The initial uptake of HfCl4 after the inhibitor isopropanol (100 Pa; a layer with a one-molecule gap in each cell wherever it stays) on bare W(110) against amorphous Si3N4 having 4.3 NH2 and 4.3 NH sites per nm² (precursor pressure at the surface 10 Pa) was studied in transition-state theory on optB88-vdW//r2SCAN+rVV10 (no better than guessing on published processes) (remark: r2SCAN+rVV10 missed its lab check on sticking probabilities; first steps on ideal surfaces, not a film's selectivity; one patch of a glass that a learned potential made; the slab has a lower form; this approach missed its lab check on selectivity; uptake on Si3N4 is rough; uptake on W(110) is rough), where its log10 of the uptake rate ratio of W(110) to Si3N4 at 150 °C equals 0.0, its log10 of the uptake rate ratio of W(110) to Si3N4 at 250 °C equals 0.0 and its log10 of the uptake rate ratio of W(110) to Si3N4 at 350 °C equals -0.4.